Compound	Symmetry	Functional	Result
MnFe4Ga	P3m1	r2SCAN	formation energy 0.01 eV/atom
Sr3B2S6	C2/c	HSE06	Young's modulus in HSE06 53 GPa; shear modulus 20.8 GPa; bulk modulus in HSE06 37 GPa; polycrystalline Poisson's ratio 0.264
M-LiTa3O8 (110)	-	r2SCAN	surface energy 1.01 J/m2
PaCF	C2/m, No. 12	r2SCAN	density 10.19 g/cm³; cohesive energy 6.96 eV/atom